PbZn4Te5 (lead zinc telluride) in R-3m / BLYP (remark: doubtful) / DOS near EF (about ±0.2 eV) 0.304 states/eV per atom
Ag4Au5Zn intermetallic in P2/m / BEEF-vdW / DOS near EF (about ±0.2 eV) 0.274 states/eV per atom
La2Pt3Hg3 in Amm2, -2.4% biaxial strain in the (001) plane, other dimensions held / r2SCAN meta-GGA / DOS near EF (about ±0.2 eV) 0.478 states/eV per atom / elastic strain energy 18.00 meV per atom / mean in-plane stress σ∥ (positive = tensile) -5.494 GPa
HfFe2Al intermetallic in Fm-3m, +2% [110] uniaxial strain / HISS / DOS near EF (about ±0.2 eV) 0.370 states/eV per atom / spin polarisation of the electronic states near the Fermi level -98.89 % / max. atomic spin moment ms 0.689 μ_B